DFT results

The hydrogen–tungsten complex (H_i–W_Hf) in monoclinic HfO2 (P2_1/c, #14) (net magnetization 1 μB (q = -2), 0 μB (q = -3)) was studied in r2SCAN (remark: such energies were too low in their lab check), where its optical ionization energy (vertical) for electron detrapping from charge -3 equals 1.02 eV.